Calculated properties

With r²SCAN+rVV10, we obtain for tBuNH2 adsorbed on amorphous Al2O3 with 7.2 OH per nm² (coverage 0.90 per nm², intact) (remark: one small patch, and a learned potential made the glass; the surface is metastable, as it has a lower form) a shortest N(adsorbate)-Al(surface) bond length of 2.07 angstrom and a largest-magnitude change in C-N bond length on adsorption (signed) of 0.026 angstrom. Calculations on iPr-dad adsorbed on Al/Co-terminated CoAl(110) (iPr-dad: 1,4-diisopropyl-1,4-diazabutadiene) with rev-vdW-DF2 yield a shortest adsorbate-to-substrate N–Al bond distance of 1.98 angstrom, a shortest adsorbate-to-substrate N–Co bond distance of 2.05 angstrom, a shortest adsorbate-to-substrate C–Co bond distance of 2.00 angstrom, a length of the longest C-C bond within the adsorbed species of 1.53 angstrom and a r$_{max}$(C–N), adsorbate-internal bonds of 1.50 angstrom. With r²SCAN+rVV10, we obtain for NMe3 adsorbed on bare NiAl(110) (coverage 1.08 per nm², intact) a shortest N(adsorbate)-Al(surface) bond length of 2.19 angstrom, a largest-magnitude change in C-N bond length on adsorption (signed) of 0.028 angstrom and a largest-magnitude change in C-H bond length on adsorption (signed) of -0.010 angstrom. Calculations on Me-amd adsorbed on Al-terminated RuAl(100) (Me-amd: N,N'-dimethylacetamidinate) with rev-vdW-DF2 yield a shortest adsorbate-to-substrate N–Al bond distance of 1.97 angstrom, a r$_{max}$(C–N), adsorbate-internal bonds of 1.46 angstrom and a C–C bond length in the adsorbate of 1.51 angstrom.